{"compound": "excess Sn atom dissolved in OSG (SiCOH) with 1 methyl : 3 Si", "system": "Fermi level at mid-gap", "method": "DD-PBE0 on r2SCAN geometries", "remark": "not checked against measurements; the glass is a bond-switching model; a higher charge may be more stable; no lower charge was tried", "equilibrium charge state [e]": 1}
{"compound": "excess Y atom dissolved in OSG (SiCOH) with 1 methyl : 3 Si", "system": "Fermi level at mid-gap", "method": "r2SCAN+rVV10 on r2SCAN geometries", "remark": "not checked against measurements; the glass is a bond-switching model; a higher charge may be more stable", "equilibrium charge state [e]": 1}